[rev-vdW-DF2] RhO(CH2CHCH2)(a) → RhO(a) + CH2CHCH2(a) on the rhodium (100) surface: stretched Rh-C bond length in the TS geometry (bond breaking) = 3.09 Å, magnitude of the imaginary vibrational wavenumber at the saddle point, slab kept rigid = 130 cm-1, Bader charge on the adsorbate in the transition state (net) = -0.73 e, change in forward activation energy on including zero-point energy = -0.04 eV
[GGA-PBEsol] Cu (Fm-3m), solute element Bi at the (111)-oriented free surface, vicinal (332) face without reconstruction, 11.7 Å terraces separated by close-packed B ledges (triangular microfacets), one Bi solute per 7.6 Å of ledge, replacing an outermost-layer Cu atom at the centre of the terrace (remark: converged only to about 0.04 eV): WF shift vs. the pristine surface = -0.16 eV
[r2SCAN meta-GGA] amorphous In-Ga oxide (In:Ga = 1:1), O atom (bonded to 2 In and 1 Ga; 2.97 Å from the defect) at interstitial H (charge +1; as a hydroxyl; nearest metals Ga at 2.5 Å, In at 2.7 Å, In at 2.7 Å, Ga at 2.8 Å and In at 3.1 Å) (remark: not checked against measurements; a learned potential made the glass; without the cell's charged background, about 0.2 eV higher per unit of positive charge; with the core hole its sign may differ): initial-state contribution to the O 1s binding energy shift from the average over O atoms in the defect-free film = 0.15 eV, initial-state O 1s core-level shift (CLS) from the same atom's binding energy in the pristine structure = 0.02 eV
[optB88-vdW//rev-vdW-DF2] reaction AlH(CH3)2* → AlH(CH3)* + CH3* on Al/Ir-terminated IrAl(110) precovered with 2.9 PF3 per nm², periodic surface cell of 1.02 square nanometres (remark: this method puts whole depositions too far uphill; a bond is so stretched that an adsorbate may be little more than its pieces): reaction energy with each species adsorbed separately = -0.29 eV
[PBEsol + Kubo-Greenwood] CoSi2 (Fm-3m), random distribution of Cl on the Co sublattice, c = 2.9/100 per lattice site, or 9% relative to Co sites only, static ions, directional average (remark: many defects may have changed form on relaxing): residual electrical resistivity = 78.9 μΩ cm, residual resistivity per unit defect concentration = 27 μΩ cm per % of sites
[harmonic transition-state theory on RPBE//rev-vdW-DF2] conversion of adsorbed MoCl4 and adsorbed SiCl3 into adsorbed MoCl3 and adsorbed SiCl4 on Si-terminated Mo5Si3(110) (remark: close to its periodic image, so may depend on the cell's size; the barrier may be far too high, as the path may not begin at the reactant's lowest pose; the path's real top is probably higher; only an estimate, as no saddle converged): log10(k_rev/s⁻¹) at 300 °C, per site at unit coverages = -10.9
[a mean-field microkinetic model on r2SCAN+rVV10//rev-vdW-DF2 (worse than guessing on published processes)] thermal ALD of CuAl2 on Al/Cu-terminated θ-CuAl2(101) from Cu(hfac)(cod), then AlH3(N(CH3)3), doses: 10 Pa for 2 s then 100 Pa for 10 s, with 5 s purges, cod: 1,5-cyclooctadiene, hfac: hexafluoroacetylacetonate (remark: this model missed its lab check; the precursor already loosens a ligand as it lands; the model has no sink for the precursor's carbon, so any that stays limits growth; some by-products' volatility is assumed; saturation is unsure, as dense layers rebuild the surface; the cycles deposit an excess of the co-reactant's metal, off the film's composition, with solid Al2O3 favoured; the co-reactant alone keeps depositing its own metal; not yet steady): net Al deposition per ALD cycle at 300 °C = 1.1e+07 atoms/nm², net Cu deposition per ALD cycle at 300 °C = 0.20 atoms/nm²
[PBEsol on HSE06 geometries] wurtzite GaN (P63mc), Cr_Ga, charge -1, spin 2, about C3v symmetry, nucleus: Ga with 4 N at 1.91 to 1.96 Å, 3.19 Å from the atom with the most spin, mean of 3 alike: nuclear quadrupole coupling constant (NQCC) of gallium-69 = -7.61 MHz, net unpaired spin inside the atomic Voronoi polyhedron = 0.006 electrons
[rev-vdW-DF2] reaction H2* → 2 H* on Si-terminated IrSi(011) (axes b < a < c) precovered with 7.6 Si per nm², periodic surface cell of 1.57 square nanometres: stretched H–H distance of the dissociating bond in the transition state = 0.94 Å, magnitude of the imaginary vibrational wavenumber at the saddle point, slab kept rigid = 402 cm-1, Bader charge on the adsorbate in the transition state (net) = -0.27 e, change in forward activation energy on including zero-point energy = -0.01 eV
[HSE06 on r2SCAN geometries] amorphous InGaZnO_x (In/Ga/Zn molar ratio 2/1/1), Zn atom (bonded to 3 O; 3.90 Å from the defect) at an O vacancy holding one H (charge -1; as H on metal; the missing O was bonded to 1 In, 1 Ga and 1 Zn; nearest metals Ga at 1.5 Å, In at 1.9 Å, Zn at 2.4 Å, Ga at 3.4 Å and Ga at 3.6 Å) (remark: such values missed their lab check; a learned potential made the glass; it may ionize in a larger cell; metals trap two of the electrons, and in HSE06 such forms are almost never as stable as charge +1): ⁶⁷Zn NMR quadrupolar coupling parameter C_Q = 52.1 MHz
[HSE06-D3(BJ)//r2SCAN+rVV10] aminated (001) surface of monoclinic HfO2, with 3.8 bridging NH2 and 3.8 bridging OH per nm², etch step *Hf + *OH + HF(g) + H2O(g) → *Hf-F + H2O(g) + H2O(g) (HF turning OH into H2O, with H2O as the proton's relay), in-plane supercell area: 1.06 nm2 (remark: not checked against measurements; a barrierless path may exist; other bonds change too; the path doesn't form the gaseous product; the surface is metastable, as it has a lower form): reverse barrier from the adsorbed products = 0.90 eV
[collision-limit rate theory on r2SCAN-D4//ωB97X-D3(BJ)] homogeneous gas-phase protolytic reaction between Zr(NH2)2F2 and NH3 producing Zr(NH2)3F and HF (remark: the same calculation in ωB97M-V missed its lab check on rates; no saddle was found, and the real rate may be far lower): log10 of the upper-bound bimolecular rate constant in cm³/(molecule·s) at 100 °C (high-pressure limit) = -26.7, log10 of the upper-bound bimolecular rate constant in cm³/(molecule·s) at 200 °C (high-pressure limit) = -23.0, log10 of the upper-bound bimolecular rate constant in cm³/(molecule·s) at 300 °C (high-pressure limit) = -20.6, log10 of the upper-bound bimolecular rate constant in cm³/(molecule·s) at 400 °C (high-pressure limit) = -18.9
[HSE06-D3(BJ)//r2SCAN+rVV10] OH-terminated anatase TiO2(001) with 4.7 terminal OH groups per nm², reaction O-H* + Zr(NMe2)4 → O-Zr(NMe2)3* + HNMe2 (first ligand exchange), 1.28 nm² simulation cell (remark: not checked against measurements; other bonds change too): energy change on going from the separated reactants to the separated products = -2.88 eV, energy change from separated reactants to products still adsorbed on the surface = -3.81 eV, desorption energy of the gaseous product = 0.93 eV
[r2SCAN+rVV10 on r2SCAN geometries] H-terminated Si(110) (one H per surface Si) after addition of 2.4 HF per nm², recoil ejection of H from the surface, H recoil perpendicular to and away from the surface, site 0.70 Å below the outermost atom, 1 H–Si surface bond, cell area 1.25 nm², 0 K (remark: the same calculation in r2SCAN missed its lab check on differences between elements' cohesive energies): unrelaxed removal energy of neutral H (all atoms fixed) = 3.65 eV
[r2SCAN meta-GGA] lateral Zn diffusion within the coincidence-lattice interface of Rh(111) on Ti-terminated TiN(111), 16:13 surface unit cells, twist angle 13.9°, in-plane strain in TiN of -0.4% and -0.4% (remark: this method missed its lab check; an idealized interface): energy of substitutional Zn above the most favourable Zn configuration there = 0.00 eV
[detailed balance with unit sticking on optB88-vdW//rev-vdW-DF2] IrF6 adsorbed on the Ir(100) surface (remark: the same calculation in rev-vdW-DF2 missed its lab check on binding energies): log₁₀ of the desorption rate coefficient in s⁻¹ at 200 °C = -10.7, log₁₀ of the desorption rate coefficient in s⁻¹ at 300 °C = -6.1, log₁₀ of the desorption rate coefficient in s⁻¹ at 400 °C = -2.8
[RPBE on r2SCAN geometries] Si2Zr (Cmcm), vacancy-assisted Fe migration, substitutional on the Zr site, bound to V_Zr, lattice parameters c < a < b (remark: not checked against measurements; may not be converged with the cell's size): E_b(solute–vacancy), with E_b > 0 for attraction = 0.58 eV
[rev-vdW-DF2//r2SCAN+rVV10] zinc-blende ZnS(110), with one H2S for each top Zn, a third of them split into SH and H, reaction S-H* + SiH3(NiPr2) → S-SiH3* + HNiPr2 (first ligand exchange), 1.22 nm² cell (remark: r2SCAN+rVV10 missed its lab check on barriers; a barrierless path may exist; a lower path may exist; the reference surface relaxed to a lower form): E_a (relative to the adsorbed state) = 0.40 eV, apparent barrier referenced to separated reactants = -0.03 eV, reverse barrier from the adsorbed products = 0.54 eV
[r2SCAN on HSE06 geometries] B4 OZn, N_O–S_O complex, charge +2, spin 1/2, about C1 symmetry, nucleus: O with 4 Zn at 1.95 to 2.00 Å, 3.85 Å from the atom with the most spin: ¹⁷O C_Q = -0.99 MHz, net unpaired spin inside the atomic Voronoi polyhedron = 0.048 electrons
[DD-RSH-CAM] Ge4SeS3 (P-1), interstitial Pd, an ordered alloy (remark: a lower state may be missing; a further charge may be stable; a charge may not be stable; this method missed its lab check): maximum stable charge state = 2 e
[r2SCAN+rVV10] Cl/Ge(110), reaction Si2H6(g) + Cl* → SiH3* + SiH3Cl(g) (exchange with a surface group; the two bonds swap partners) at a surface Ge atom, 1.36 nm² simulation cell (remark: includes the strain of a crowded layer): bond distance of the new Si-Ge bond in the product state = 2.43 Å
[PBEsol ΔSCF on r2SCAN+rVV10 geometries] clean (100) surface of TiN, Br atom (in Br3Si; bonded to Si) of reacted SiBr4 (split into Br3Si (on Ti) and Br (on Ti)), areal coverage of 0.86 per square nanometer (remark: not checked against measurements; other products may be lower; a charge-transfer final state, so the main line may lie higher): Br 3d5/2 BE shift (after adding the work function of the surface without adsorbates, reference: Br attached to Si in SiBr4 vapor) = -3.91 eV
[HSE06 on r2SCAN geometries] amorphous gallium zinc oxide with an atomic Ga:Zn ratio of 1:1, Zn atom (bonded to 4 O; 3.22 Å from the defect) at an O vacancy (charge 0; the missing O was bonded to 3 Ga; nearest metals Ga at 1.5 Å, Ga at 1.9 Å, Ga at 2.1 Å, Zn at 3.2 Å and Zn at 3.6 Å) (remark: such values missed their lab check; a learned potential made the glass; includes a lasting rearrangement of the glass; the sign means little, as η is near 1): ⁶⁷Zn NMR quadrupolar coupling parameter C_Q = 26.4 MHz
[HSE06 ΔSCF on r2SCAN geometries] amorphous gallium zinc oxide with an atomic Ga:Zn ratio of 5:1, O atom (neighbours Ga at 1.77 Å (which has 4 O), Ga at 1.90 Å (5 O); 3.57 Å from the defect) at an O vacancy holding one H (charge -1; as H on metal; the missing O was bonded to 3 Ga; nearest metals Ga at 1.6 Å, Ga at 2.1 Å, Ga at 2.2 Å, Zn at 3.2 Å and Ga at 3.6 Å) (remark: not checked against measurements; a learned potential made the glass; metals trap two of the electrons; without the cell's charged background, about 0.2 eV higher per unit of positive charge): ΔE_B(O 1s) with respect to the pristine-film O average = -1.27 eV